amorphous SiO2/HfO2 with an oxide layer of 75% Y and 25% Li by r2SCAN meta-GGA (remark: a learned potential made the glass) -> ΔVt -0.529 V, thickness increment Δt 2.15 Å, energy difference ΔE per cation relative to the parent oxide crystal -0.243 eV
amorphous SiO2/HfO2 interface modified by an oxide layer of 75 at.% Sn and 25 at.% Ce on a cation basis by r2SCAN meta-GGA (remark: a learned potential made the glass) -> ΔVt -0.170 V, thickness increment Δt 2.84 Å, energy difference ΔE per cation relative to the parent oxide crystal 0.749 eV
amorphous SiO2/HfO2 interface modified by an oxide layer of 75 at.% La and 25 at.% Be on a cation basis by r2SCAN meta-GGA (remark: a learned potential made the glass) -> ΔVt -0.588 V, thickness increment Δt 2.47 Å, energy difference ΔE per cation relative to the parent oxide crystal -0.285 eV
amorphous SiO2/HfO2 with an oxide layer of 50% Lu and 50% Ti by r2SCAN meta-GGA (remark: a learned potential made the glass) -> ΔVt -0.128 V, thickness increment Δt 2.43 Å, energy difference ΔE per cation relative to the parent oxide crystal 0.122 eV
a-SiO2/AgO_x/a-HfO2 by r2SCAN meta-GGA (remark: a learned potential made the glass) -> ΔVt -0.943 V, thickness increment Δt 1.91 Å, energy difference ΔE per cation relative to the parent oxide crystal -0.014 eV
amorphous SiO2/HfO2 interface modified by an oxide layer of 75 at.% Pr and 25 at.% Ta on a cation basis by r2SCAN meta-GGA (remark: a learned potential made the glass) -> ΔVt -0.330 V, thickness increment Δt 2.88 Å, energy difference ΔE per cation relative to the parent oxide crystal -0.434 eV
amorphous SiO2/HfO2 with an oxide layer of 75% Dy and 25% Gd by r2SCAN meta-GGA (remark: a learned potential made the glass) -> ΔVt -0.451 V, thickness increment Δt 2.54 Å, energy difference ΔE per cation relative to the parent oxide crystal -0.101 eV
amorphous SiO2/HfO2 interface modified by an oxide layer of 75 at.% Ca and 25 at.% Sr on a cation basis by r2SCAN meta-GGA (remark: a learned potential made the glass) -> ΔVt -0.994 V, thickness increment Δt 2.14 Å, energy difference ΔE per cation relative to the parent oxide crystal -0.762 eV